TaAs2 (P6222)
functional: DFT-PBEsol
density of electronic states g(E) within roughly 0.2 eV on either side of the Fermi level: 0.534 states/eV per atom

Li2BiNbO6 (R-3, rhombohedral)
functional: DFT-PBEsol
polycrystalline shear modulus in the Voigt-Reuss-Hill approximation: 77.52 GPa
Hill Young's modulus E_H: 193.4 GPa
second-order elastic constant C11: 228.2 GPa
second-order elastic constant C12: 56.12 GPa
second-order elastic constant C13: 93.00 GPa

Co2PtAl2 (I4/mmm, tetragonal)
functional: DFT-PBE
remark: doubtful
density of electronic states g(E) within roughly 0.2 eV on either side of the Fermi level: 0.831 states/eV per atom

LiInO2 (P4/nmm, tetragonal), (001) biaxial strain, ε = -0.75%
functional: PBE+D3(BJ)
remark: doubtful
average high-frequency dielectric constant: 4.617

SnSiTe2F2 (Pmn2_1, orthorhombic)
functional: HSE06@PBE
calculated smallest valence-to-conduction band gap at the same k-point: 1.095 eV

AuInO2 (P6_3/mmc, hexagonal)
functional: DFT-PBE
E_f: -0.99 eV per atom

MgZnGe2O6 (R3, rhombohedral)
functional: DFT-PBEsol
hole effective mass m_h* harmonically averaged over directions: 2.192 mₑ
polycrystalline shear modulus in the Voigt-Reuss-Hill approximation: 80.64 GPa
Hill Young's modulus E_H: 210.1 GPa
second-order elastic constant C11: 353.9 GPa
second-order elastic constant C12: 147.0 GPa

Zr2CrRe2B6 (C2/c, monoclinic)
functional: DFT-PBE
mean atomic volume: 11.1 Å³ per atom

Ti2SnSiO8 (Pmmm, orthorhombic), pressurized to 16 GPa
functional: rigid-ion Morse (force field)
mean atomic volume: 9.7 Å³ per atom

Au6GaSi2 (P-62m, hexagonal)
functional: DFT-PBE
remark: doubtful
density of electronic states g(E) within roughly 0.2 eV on either side of the Fermi level: 0.343 states/eV per atom

In2SbAs (P3m1, trigonal)
functional: PBE+D3(BJ)
E_f: -0.07 eV per atom

Sr3Zr2O7 (I4/mmm)
functional: optB88-vdW
calculated E_gap: 3.19 eV

GaBP2 (R3m, rhombohedral)
functional: PET-MAD-S 1.6 (machine-learned potential)
bulk modulus K: 112 GPa

RuNiGe2 (P21)
functional: PET-MAD-S 1.6 (machine-learned potential)
mean atomic volume: 13.4 Å³ per atom

InAl2 (P-3m1, trigonal)
functional: SCAN
mean atomic volume: 19.4 Å³ per atom

VO (I4/mmm), +3.6% shear strain between [110] and [001]
functional: MACE-MPA-0 (machine-learned potential)
ΔE vs. the undeformed cell: 2.367 meV per atom
shear stress σ_s: 1.975 GPa